Calculated properties

Within PBEsol+DMFT, Co4Pt5Ni4 (I4/m) is found to have a largest lasting moment of a d shell in the paramagnet of 1.249 μB, a largest instantaneous moment of a d shell of 1.776 μB and a mass enhancement of the quasiparticles of 2.461. Re on the Co site (Re_Co) in CsCl-type cobalt monosilicide (1 in 16) was studied in PBEsol+DMFT, where its largest lasting moment of a d shell in the paramagnet equals 0.419 μB and its largest instantaneous moment of a d shell equals 1.339 μB. Within PBEsol+DMFT, a neutral vacant La site (Va_La) in LaCo2BP (#107) (25-atom cell) is found to have a largest lasting moment of a d shell in the paramagnet of 0.121 μB and a largest instantaneous moment of a d shell of 1.409 μB. FePtCu2 (#99) was studied in PBEsol+DMFT, where its largest lasting moment of a d shell in the paramagnet equals 2.413 μB and its largest instantaneous moment of a d shell equals 2.675 μB. Mo substituting for Fe (next to 4 Fe and 4 Si) in Fe3Si (Fm-3m) (4.17% Mo) was studied in PBEsol+DMFT, where its largest lasting moment of a d shell in the paramagnet equals 2.299 μB and its largest instantaneous moment of a d shell equals 2.577 μB. Within PBEsol+DMFT, Ga on the Ni site (Ga_Ni) in FeCo2Ni (#160) (25% Ga) is found to have a largest lasting moment of a d shell in the paramagnet of 1.568 μB and a largest instantaneous moment of a d shell of 2.282 μB. Within PBEsol+DMFT, Ga substituting for Si in TiOsRuSi (F-43m) (1 in 8) is found to have a largest lasting moment of a d shell in the paramagnet of 0.067 μB and a largest instantaneous moment of a d shell of 1.494 μB. Neutral antisite S on the Sn sublattice (S_Sn) in VSnS4 (#13) (24-atom cell) was studied in PBEsol+DMFT, where its largest lasting moment of a d shell in the paramagnet equals 1.365 μB and its largest instantaneous moment of a d shell equals 2.104 μB. Within PBEsol+DMFT, Bi on the S site (Bi_S) (next to 3 Sn) in VSn3S4Se4 (#10) (1 in 8) is found to have a largest lasting moment of a d shell in the paramagnet of 1.907 μB and a largest instantaneous moment of a d shell of 2.404 μB. Cu2MnGeSe4 (#121) was studied in PBEsol+DMFT, where its largest lasting moment of a d shell in the paramagnet equals 4.376 μB and its largest instantaneous moment of a d shell equals 4.430 μB. Mg3Y3RhPd2 (#189) was studied in PBEsol+DMFT, where its largest lasting moment of a d shell in the paramagnet equals 0.027 μB, its largest instantaneous moment of a d shell equals 1.002 μB and its mass enhancement of the quasiparticles equals 1.007. Within PBEsol+DMFT, Ca substituting for Co in Heusler MnCo2Si (Fm-3m) (1 in 16) is found to have a largest lasting moment of a d shell in the paramagnet of 3.373 μB and a largest instantaneous moment of a d shell of 3.548 μB. MnCoGe (#194) was studied in PBEsol+DMFT, where its largest lasting moment of a d shell in the paramagnet equals 2.747 μB and its largest instantaneous moment of a d shell equals 3.092 μB. Al on the Cr site (Al_Cr) in rocksalt chromium nitride (#225) (1 in 16) was studied in PBEsol+DMFT (remark: not the ground state), where its largest lasting moment of a d shell in the paramagnet equals 2.645 μB and its largest instantaneous moment of a d shell equals 2.901 μB. Rb2NiCl5 (#107) was studied in PBEsol+DMFT, where its largest lasting moment of a d shell in the paramagnet equals 1.029 μB and its largest instantaneous moment of a d shell equals 1.387 μB. Within PBEsol+DMFT, WPd3 (#59) is found to have a largest lasting moment of a d shell in the paramagnet of 0.006 μB, a largest instantaneous moment of a d shell of 0.805 μB and a mass enhancement of the quasiparticles of 1.021. Within PBEsol+DMFT, Fe5Ir4 (#139) is found to have a largest lasting moment of a d shell in the paramagnet of 1.704 μB, a largest instantaneous moment of a d shell of 2.388 μB and a mass enhancement of the quasiparticles of 3.344. NaFeO2 (sodium ferrite) (#7) was studied in PBEsol+DMFT, where its largest lasting moment of a d shell in the paramagnet equals 4.651 μB and its largest instantaneous moment of a d shell equals 4.683 μB. Within PBEsol+DMFT, the neutral K self-interstitial (K_i) in KRuTeO6 (#149) (27-atom cell) (remark: not the ground state) is found to have a largest lasting moment of a d shell in the paramagnet of 2.350 μB and a largest instantaneous moment of a d shell of 2.670 μB. Co substituting for Cu in CuZrP2 (P4/nmm) (1 in 8) was studied in PBEsol+DMFT, where its largest lasting moment of a d shell in the paramagnet equals 0.112 μB and its largest instantaneous moment of a d shell equals 1.331 μB. Br on the Se site (Br_Se) in FeTeSe (#10) (1 in 8) was studied in PBEsol+DMFT, where its largest lasting moment of a d shell in the paramagnet equals 0.328 μB and its largest instantaneous moment of a d shell equals 1.670 μB. Within PBEsol+DMFT, a (100) thin film of MnAl (manganese aluminum) (about 8 Å thick (on the ordered crystal's own axes)) is found to have a largest lasting moment of a d shell in the paramagnet of 2.815 μB and a largest instantaneous moment of a d shell of 3.147 μB. Within PBEsol+DMFT, L12 FePd3 is found to have a largest lasting moment of a d shell in the paramagnet of 2.987 μB and a largest instantaneous moment of a d shell of 3.097 μB. Within PBEsol+DMFT, As on the Ga site (As_Ga) in Ti2GaC MAX phase (1 in 8) is found to have a largest lasting moment of a d shell in the paramagnet of 0.064 μB and a largest instantaneous moment of a d shell of 1.558 μB.